Computed values

SOGGA11 run on W2GaP [P4mm], same cell size and shape as W2SiP (remark: without LO-TO splitting) finished: highest zone-center phonon = 291 cm-1
PET-OMat-S (machine-learned potential) run on BaY [P-6m2] finished: volume = 42.8 Å³/atom
r²SCAN run on YNi3Zn2 [P6/mmm] finished: density = 7.622 g/cm³, mean distance to the nearest neighbour = 2.503 Å, lattice constant a = 5.101 Å, lattice constant c = 3.826 Å, mean distance from the Zn site to its 6 nearest neighbours = 2.414 Å
PET-OMat-S (machine-learned potential) run on ZrAg5O3 [P31m] finished: lowest optical phonon at the zone centre (negative if imaginary) = 43.15 cm⁻¹
r2SCAN+rVV10 run on ZrVNi2Ge4 [P4mm] finished: volume = 14.8 Å³/atom
HSE06 run on SnGeSi6 [Pmm2], P = 2 GPa (remark: without LO-TO splitting) finished: highest zone-center phonon = 506 cm-1
LDA run on Ta2AuMg [P4/mmm] finished: volume = 17.2 Å³/atom
LDA run on Mg3La2Ag [Pmm2] finished: density of states within about 0.4 eV of the Fermi level = 0.877 states/eV per atom